Compound	Symmetry	Case	Functional	Remark	Result
(1 0 0) olivine-type CaYGaO4 surface	Pnma	GaO termination above 2 O, from the bulk band edges	HSE06	-	valence band maximum below the vacuum level 7.7 eV
(0 0 1) YAu2 surface	I4/mmm	Au termination above Y	r²SCAN	-	outward relaxation of surface Au atoms relative to the slab center -0.02 Å
Ge	-	copper on a lattice site (Cu(Ge)), growth conditions giving the lowest defect formation energy	r²SCAN with HSE06 band edges	further charges may be stable	formation energy E_f of the defect with charge 0 for a Fermi level at the top of the valence band 1.86 eV; formation energy E_f of the defect with charge -1 for a Fermi level at the top of the valence band 1.87 eV; formation energy E_f of the defect with charge -2 for a Fermi level at the top of the valence band 2.17 eV; formation energy E_f of the defect with charge -3 for a Fermi level at the top of the valence band 2.94 eV
HfSnO4	Cmmm	(100) surface, ending in O over HfSnO2	r²SCAN	-	filled surface-state level above E_v 0.16 eV; energy separation of unfilled surface states below the conduction-band bottom 0.89 eV; average surface stress (f_xx + f_yy)/2 (positive in tension) 1.2 N/m